We ran RPA+ on r²SCAN's orbitals on Cr migration by the interstitial mechanism in Si3N4 (β-phase, charge +1, unpaired electrons: 5) (remark: this method missed its lab check) and found that its Em along [0 0 1] is 0.09 eV.